Computed values

PtAg3Sr12 [R-3, rhombohedral] | r²SCAN | N(E) within ~0.4 eV of EF: 0.809 states/eV per atom | E_mix (ref. Sr3Pt and Sr3Ag, both R-3c): -5.122 meV atom⁻¹
ScCu4In [F-43m] | r2SCAN+rVV10 (remark: doubtful) | N(E) within ~0.4 eV of EF: 0.195 states/eV per atom
LaHI2, neutral La vacancy in a sheet, 64-atom cell | r2SCAN+D3(BJ)-ATM | ionisation energy: 6.5 eV
Al2ZnAu2La(11-20) slab [P-3m1, trigonal], 8.8 Å film | r2SCAN+SOC (remark: doubtful) | N(E) within ~0.2 eV of EF: 0.508 states/eV per atom
ordered Sn0.25Ge0.75(1 0 0) slab [C2, monoclinic], 10.4 Å film, hydrogen-capped | HSE | calculated lowest direct bandgap: 1.420 eV
ordered Sn0.6Ge0.4 [Cm, monoclinic], substitutional Sb impurity at the Ge site (next to 3 Ge and 1 Sn), 1 in 12 | GGA-PBEsol (remark: doubtful) | substitution energy E_sub: 0.2 eV
Ti3Zr3Ge2P [P-62m, hexagonal], neutral Ti vacancy defect, 27-atom cell | r²SCAN | average outward displacement of the defect's nearest neighbors: -0.018 angstrom | maximum host-atom displacement: 0.092 angstrom
Ni2RhSc4(0001) slab [R-3m, rhombohedral], 14.4 Å film | LDA | N(E) within ~0.2 eV of EF: 0.637 states/eV per atom